Simulation summary

| crystal | symmetry | system | method | result |
|---|---|---|---|---|
| Hg2ZnTe3 | Cc, no. 9 | - | HSE06 with spin–orbit coupling | intrinsic thermopower at room temperature with a scattering rate proportional to the density of states -598 μV/K; intrinsic thermopower at 600 K with a scattering rate proportional to the density of states -284 μV/K; intrinsic thermopower at 900 K with a scattering rate proportional to the density of states -186 μV/K |
| BaPbF6 | R-3, no. 148 | - | r²SCAN | formation energy per atom -2.96 eV per atom |
| BaSn2S5 | Pccn, no. 56 | 300 K | r2SCAN+rVV10 | lattice contribution to the thermal conductivity 1.7 W m⁻¹ K⁻¹; monoisotopic lattice thermal conductivity 1.7 W m⁻¹ K⁻¹; phonon thermal conductivity κ_ph in grains of size 100 nm 1.2 W m⁻¹ K⁻¹; lattice thermal diffusivity 1.1 mm²/s; volumetric heat capacity at constant volume 1.50 MJ/(m³ K); heat-capacity-weighted relative anharmonic linewidth (% of phonon frequency) 2.3 |
| CoCN2 | P63/mmc | - | r2SCAN and HSE06 | static k value 10.6 |